Simulation summary

At the r2SCAN+rVV10 level, CsRh2As2 (I4/mmm) shows an ω$_{p}$ (E ∥ a) of 3.95 eV, an ω$_{p}$,b of 3.95 eV, an intraband plasma frequency for c-axis polarisation of 1.45 eV and a largest plasma energy ħω_p along any direction of 3.95 eV.